DFT results

Zr$_{2}$(OH)$_{2}$C in R$\bar{3}$m | r2SCAN+D4 | formation energy -1.59 eV/atom
IrPt$_{2}$RbSe$_{6}$ in P6$_{3}$/mcm | r2SCAN+rVV10 | formation energy -0.59 eV/atom
In$_{4}$SeS$_{4}$ in Cm | r2SCAN+rVV10 | formation energy -0.70 eV/atom
PtCu$_{6}$O$_{8}$ in C2/m | HSE06 | formation energy -0.56 eV/atom
TiScAsP in P4/nmm | r2SCAN+rVV10 | formation energy -1.36 eV/atom
LuTe$_{3}$ in P2$_{1}$/m | r2SCAN+D4 | formation energy -0.85 eV/atom
BiNb5O15 in P-1 | r²SCAN | formation energy -2.50 eV/atom
Ga$_{2}$S$_{3}$ in Cmc2$_{1}$ | r²SCAN | formation energy -0.80 eV/atom [observed: Ga2S3 (Cc): formation enthalpy -122.8 kcal/mol (298 K)]
Cu$_{16}$Se$_{3}$S$_{5}$ in Pm | r²SCAN | formation energy -0.16 eV/atom
RuSiAsP in Pnma | r²SCAN | formation energy -0.37 eV/atom
Mn$_{4}$Y$_{3}$CaSrNaK$_{2}$O$_{16}$ in P1 | r²SCAN | formation energy -2.69 eV/atom
Al$_{3}$Ni in C2/m | r²SCAN | formation energy -0.38 eV/atom [observed: Al3Ni (ε, Pnma): formation enthalpy -150.7 kJ/mol]
La15MoO16Se4S8 in Pmm2 | r²SCAN | formation energy -2.99 eV/atom
NiCo$_{3}$Si$_{4}$ in R3 | r²SCAN | formation energy -0.47 eV/atom
Bi3AsO6 in P-1 | r²SCAN | formation energy -1.28 eV/atom
Mo$_{7}$Ta$_{16}$CrO$_{48}$ in P1 | r2SCAN+U | formation energy -2.75 eV/atom